Simulation summary

Within DFT-r2SCAN, IrPd5 (space group P-6m2, #187) is found to have a real part of the relative permittivity at 633 nm of -14 and an ε″(633 nm) of 22.
K2MgThTe4 (space group P2/m) was studied in r2SCAN+rVV10, where its Mg–Te nearest-neighbor distance equals 3.04 Å, its Th–Te nearest-neighbor distance equals 3.11 Å and its K–Te nearest-neighbor distance equals 3.44 Å.
Ba3Au2In4 (space group C2/m) was studied in DFT-r2SCAN, where its density of states at the Fermi level with spin-orbit coupling equals 0.63 per eV per atom.
Sc4Rh2PdGa (space group R-3m, #166) was studied in DFT-r2SCAN, where its real part of the relative permittivity at 633 nm equals -2.1 and its ε″(633 nm) equals 6.9.
NaMnPdO4 (space group Imma, #74) was studied in r2SCAN+U, where its m_e*[001] equals 0.80 m_0, its electron m* (∥ a) equals 0.85 m_0 and its effective mass of electrons along the crystallographic b axis equals 1.4 m_0.
Ca4Ga3Ge (space group Pmm2) was studied in DFT-r2SCAN, where its number of electrons in occupied 4s states per Ga atom equals 1.4, its occupied Ga 4s band centre relative to E_F equals -5.94 eV, its number of electrons in occupied 4p states per Ga atom equals 2.9, its occupied Ga 4p band centre relative to E_F equals -1.68 eV, its number of electrons in occupied 4s states per Ge atom equals 1.5 and its occupied Ge 4s band centre relative to E_F equals -8.16 eV.
Fr3AuI6 (space group Immm) was studied in r2SCAN+rVV10, where its E above hull equals 43 meV/atom, its density ρ equals 5.59 g/cm³ and its ΔE_f with SOC equals -1.060 eV per atom.
Within DFT-HSE06, NiCo3(PO4)4 (space group Pm, #6) is found to have a max abs(m) in Co atomic spheres of 3.07 Bohr magnetons, a max abs(m) in Ni atomic spheres of 1.04 Bohr magnetons and a max abs(m) in O atomic spheres of 0.15 Bohr magnetons.
MnFeSb (space group F-43m, #216) was studied in DFT-r2SCAN, where its magnetisation μ_0M equals 0.43 T and its P(E_F) equals 95 %.
Rh4GeAs3 (space group Pm, #6) was studied in DFT-r2SCAN, where its ε_2^inter(0.5 eV) equals 25, its ε_2^inter(0.75 eV) equals 22, its ε_2^inter(1 eV) equals 20, its ε_2^inter(1.25 eV) equals 21, its ε_2^inter(1.5 eV) equals 19 and its ε_2^inter(2 eV) equals 23.
Sc6SiS4 (space group Cmcm) was studied in DFT-r2SCAN, where its unscreened free-electron (Drude) plasma energy equals 2.23 eV, its smallest principal value of unscreened ħω_p equals 1.89 eV, its lowest-energy plasmon equals 18.67 eV, its localized surface plasmon resonance quality factor −ε_1/ε_2 at 633 nm equals 0.52, its solar absorptivity of the opaque material equals 45 % and its visible transmittance T_vis at a film thickness of 10 nm equals 50 %.
Within DFT-r2SCAN, NaSc(BH4)4 (space group Cmcm, #63) is found to have a number of electrons in occupied 3d states per Sc atom of 1.6, a scandium 3d band centre (filled states only, valence band top at zero) of -1.73 eV, a number of electrons in occupied 2p states per B atom of 2.8, a boron 2p band centre (filled states only, valence band top at zero) of -1.17 eV, a number of electrons in occupied 1s states per H atom of 1.0 and a hydrogen 1s band centre (filled states only, valence band top at zero) of -2.39 eV.